Crystal & Space group & Case & Functional & Remark & Result \\
\hline
tin sulfide (SnS2) & Fd-3m, No. 227 & -3.6% uniaxial deformation along [001] & r2SCAN & - & E(ε) − E(0) 5.018 meV per atom; tension-positive uniaxial stress -1.839 GPa \\
niobium gallium bromide (NbGaBr6) & R-3, No. 148 & - & PET-MAD-S 1.6 (machine-learned potential) & - & elastic constant C44 7.03 GPa; Poisson's ratio (Hill) 0.240; aggregate compressional wave velocity VP 2.069 km s⁻¹; vt (polycrystal) 1.210 km s⁻¹; θD from elastic constants 126.5 K \\
intermetallic V2Pt3 & I4/mmm, No. 139 & - & r2SCAN & without LO-TO splitting & ω_max(Γ) 315 cm⁻¹ \\
Cu2NiSiO4 & P2/m, No. 10 & -0.8% uniaxial deformation along [001] & PBE0 & - & calculated energy band gap 3.81 eV \\
IrPS & P213, No. 198 & - & r2SCAN+D3(BJ)-ATM & - & volume 15.0 Å3/atom \\
Li2YO6I & R-3, No. 148 & at 8 GPa & HSE12+SOC & - & calculated minimum direct energy gap 6.038 eV \\
intermetallic Al2PtPd & P4/mmm, No. 123 & - & r2SCAN & - & ρ 10.31 g/cc; average nearest-neighbor distance 2.649 Å; a-axis length 3.071 Å; length of lattice vector c 6.070 Å; average Al-site bond length (12 nearest neighbors) 2.784 Å \\
Ca2CdZnSe4 & Amm2 & - & PET-MAD-S 1.6 (machine-learned potential) & - & volume 30.2 Å3/atom \\
titanium iridium nitride (Ti2IrN) & R-3m, No. 166 & - & r2SCAN & - & ΔEf -1.35 eV/atom \\
Ni3As2O8 & P-1, No. 2 & - & PBEsol+DMFT & - & max. long-lived d moment (PM state) 1.896 Bohr magnetons; largest instantaneous d-shell magnetic moment 1.925 Bohr magnetons \\
YPd2Al3 & P6/mmm & - & HSE06 & - & lowest Γ-point phonon frequency excluding acoustic modes (imaginary reported as negative) 126.1 cm⁻¹ \\
intermetallic Ta4RuCo & I422, No. 97 & - & PBEsol & without LO-TO splitting & ω_max(Γ) 316 cm⁻¹ \\
copper indium tin sulfide (CuInSnS4) & I-4, No. 82 & - & PET-OMAD-S+D3(BJ) (machine-learned potential) & doubtful & average κL at room temperature 3.697 W m⁻¹ K⁻¹; basal-plane (⊥ c) lattice thermal conductivity at room temperature 3.267 W m⁻¹ K⁻¹; c-axis lattice thermal conductivity at room temperature 4.557 W m⁻¹ K⁻¹; mean κ_lat of the monoisotopic crystal at room temperature 3.735 W m⁻¹ K⁻¹ \\
SiSeSF5 & Cm, No. 8 & - & r2SCAN+D4 & doubtful: it includes the strain energy of another functional's geometry & ΔEf -2.30 eV/atom \\
BaTiP2O8 & P-3m1 & - & r2SCAN+D3(BJ) & - & volume 13.9 Å3/atom \\
CrCo2Ni2 & C2/m & - & LDA (VWN) & doubtful & total magnetic moment per atom 0.47 Bohr magnetons per atom \\